First-principles data

formula  space group  theory  remark  energy of mixing from Y2ZnS4 and Y2MgS4 in the Fd-3m structure [meV/atom]
cubic yttrium magnesium zinc sulfide (Y4MgZnS8)  F-43m  HSE06  doubtful: it includes the strain energy of another functional's geometry  0.217